DFT results

compound; system; theory; remark; impurity segregation energy at its preferred segregation site, relative to its preferred site in bulk tungsten (negative if bound) [eV]
bcc-W Σ17(530)[001] STGB (solute: F); areal solute density 1.14 atoms/nm²; r2SCAN meta-GGA; this method missed its lab check; -3.10